{"compound": "interface of AlP with In0.25Al0.75P, coherently strained to (001)-oriented AlP", "method": "HSE06 with spin–orbit coupling", "electron barrier from the first layer into the second [eV]": 0.0852, "hole barrier from the first layer into the second [eV]": -0.270, "theoretical first layer's gap [eV]": 2.25, "theoretical second layer's gap [eV]": 2.06}